DFT results

## a-SiO2 slab with 4.1 surface OH per nm², reaction O-H* + ZrCl4 → O-ZrCl3* + HCl, 1.45 nm² supercell
ωB97M-V//r2SCAN+rVV10 results
remark: r2SCAN+rVV10 missed its lab check on barriers; one patch of a glass that a learned potential made; the slab has a lower form
activation barrier from the adsorbed state: 0.73 eV
transition-state energy relative to the separated reactants: -0.69 eV